Calculated properties

Sc2Ga3AlN6 (space group Cmmm, no. 65), (0 1 0) surface, 19.2 Å film
functional: r2SCAN+rVV10
remark: doubtful: it includes the strain energy of another functional's geometry
surface energy: 1.2 J/m²

K2SnBr4 (space group C2/m, no. 12), (1 0 0) surface, 18.6 Å film
functional: r2SCAN+SOC
remark: doubtful: it includes the strain energy of another functional's geometry
surface energy: 0.1 J/m²

MnNi2Zn (space group Fm-3m), (110) surface, 4.0 Å film
functional: HISS
remark: doubtful: it includes the strain energy of another functional's geometry
surface energy: 1.5 J/m²

NiCu (space group I41/amd, no. 141), (0 0 1) surface, 5.2 Å film
functional: PBEsol
surface energy: 2.3 J/m²

PdZnF6 (space group R-3), (11-20) surface, 5.0 Å film
functional: r2SCAN
surface energy: 0.9 J/m²

VCo3Ni4 (space group I4/mmm, no. 139), (1 0 0) surface, 5.2 Å film
functional: r2SCAN
remark: doubtful: the cells may be in different spin or electronic states, so their differences needn't come from the stated change
surface energy: 2.7 J/m²

GaBNP (space group P3m1, no. 156), (11-20) surface, 6.4 Å film
functional: r2SCAN+D4
remark: doubtful: it includes the strain energy of another functional's geometry
surface energy: 1.3 J/m²

TaPt2Pd (space group Pmmn, no. 59), (1 0 0) surface, 13.6 Å film
functional: PET-OMAD-S (machine-learned potential)
surface energy: 2.0 J/m²

Mg6AuZn (space group I4/mmm, no. 139), (1 0 0) surface, 4.6 Å film
functional: PBEsol
surface energy: 0.8 J/m²

CdIn4As4Se (space group R3m), (11-20) surface, 8.6 Å film
functional: HSE06
surface energy: 0.5 J/m²

Y3AuZn2 (space group P-3m1, no. 164), (11-20) surface, 12.5 Å film
functional: HSE12
remark: doubtful: it includes the strain energy of another functional's geometry
surface energy: 1.1 J/m²

CoPt2Ni (space group Pmm2, no. 25), (1 1 0) surface, 8.6 Å film
functional: HSE06
remark: doubtful: it includes the strain energy of another functional's geometry
surface energy: 1.4 J/m²

Fe6Co (space group R-3, no. 148), (11-20) surface, 15.7 Å film
functional: MACE-MPA-0 (machine-learned potential)
surface energy: 2.8 J/m²

Pd6BBi2 (space group Fm-3m), (111) surface, 4.8 Å film
functional: PBEsol
surface energy: 0.9 J/m²

RhCo2Ni2Al5 (space group P4/mmm, no. 123), (1 0 1) surface, 5.6 Å film
functional: PBEsol+SOC
surface energy: 2.7 J/m²

FeIr2Pt (space group I-4m2, no. 119), (1 0 0) surface, 5.7 Å film
functional: PBEsol
surface energy: 2.9 J/m²

Pd3AgCu2 (space group P-3m1, no. 164), (10-10) surface, 4.7 Å film
functional: r2SCAN+SOC
remark: doubtful: it includes the strain energy of another functional's geometry
surface energy: 1.7 J/m²

Ag2Al (space group C2/c, no. 15), (0 0 1) surface, 9.2 Å film
functional: PET-OMAD-S (machine-learned potential)
surface energy: 0.9 J/m²

beta-RbCrCl3, (1 0 0) surface, 18.0 Å film
functional: MACE-MPA-0 (machine-learned potential)
remark: not the ground state
surface energy: 0.1 J/m²

CoSn4 (space group I41/acd), (001) surface, 11.5 Å film
functional: HSE06
remark: doubtful: it includes the strain energy of another functional's geometry
surface energy: 0.6 J/m²

YPt2Cu2 (space group I4/mmm, no. 139), (1 0 0) surface, 5.6 Å film
functional: HSE06
remark: doubtful: it includes the strain energy of another functional's geometry
surface energy: 1.6 J/m²

Au6Ag5Sn (space group C2/m, no. 12), (0 1 0) surface, 8.7 Å film
functional: vdW-DF-C09
remark: doubtful: it includes the strain energy of another functional's geometry
surface energy: 1.6 J/m²

Th2Pd2In (space group P4/mbm, no. 127), (1 0 0) surface, 3.9 Å film
functional: BEEF-vdW
remark: doubtful: it includes the strain energy of another functional's geometry
surface energy: 1.4 J/m²

CsScGeBr6 (space group P312), (11-20) surface, 3.5 Å film
functional: SG4
remark: doubtful: it includes the strain energy of another functional's geometry
surface energy: 0.1 J/m²